Q: What does HSE06 on r2SCAN geometries give for interstitial Rh in amorphous MgAl₂O₄ (in charge state -1, EF = (E_VBM + E_CBM)/2, averaged over the most favourable site per cell) (remark: not checked against measurements; a learned potential made the glass)?
A: The solution energy (against a free Rh atom) is -0.33 eV.

Task: estimate the PBEsol on r2SCAN geometries result for the point defect Rh_Ta in tantalum monocarbide (Fm-3m) (remark: not checked against measurements).
Answer: solution energy (against bulk Rh and bulk Ta) 3.85 eV

Q: What does PBEsol on r2SCAN geometries give for La on Nb's site in NbB2 (P6/mmm) (remark: not checked against measurements)?
A: The solution energy (against bulk La and bulk Nb) is 3.83 eV.

Q: What does r2SCAN+rVV10 on r2SCAN geometries give for interstitial Co in amorphous As₂Se₃ (in charge state +2, EF = (E_VBM + E_CBM)/2, averaged over the most favourable site per cell) (remark: not checked against measurements; a learned potential made the glass; the guest binds to a flaw of the glass in some cells)?
A: The solution energy (against bulk Co) is 0.74 eV and the solution energy (against a free Co atom) is -4.15 eV.

Task: estimate the optB86b-vdW on r2SCAN geometries result for the point defect Pd_Si in zirconium disilicide (Cmcm) (most favorable crystallographically distinct site) (remark: not checked against measurements).
Answer: solution energy (against bulk Pd and bulk Si) -0.57 eV

Q: What does r²SCAN give for the point defect Fᵢ in Ti₂AlC (P6₃/mmc) (ground-state configuration, F adjacent to 3 Al and 2 Ti, F₂ gas as the F reservoir) (remark: not checked against measurements)?
A: The solution energy (without zero-point energy) is -3.21 eV and the solution energy (with zero-point energy) is -3.21 eV.

Task: estimate the DD-PBE0 on r2SCAN geometries result for an added Ni atom in a-SiBCN (8% H) (in charge state +1, EF = (E_VBM + E_CBM)/2, averaged over the most favourable site per cell) (remark: not checked against measurements; the glass is a bond-switching model; the guest binds to a flaw of the glass in some cells; charge or spin leaves the guest in some cells; the glass settled further in some cells).
Answer: solution energy (against a free Ni atom) -3.24 eV

Task: estimate the optB86b-vdW on r2SCAN geometries result for the point defect Ru_Ti in titanium disilicide (Cmcm) (rich limits from the elemental reference phases or the onset of spontaneous vacancy formation, neglecting secondary compound phases) (remark: not checked against measurements).
Answer: solution energy (Ti-rich, Ru from bulk Ru) 2.00 eV and solution energy (Si-rich, Ru from bulk Ru) 0.31 eV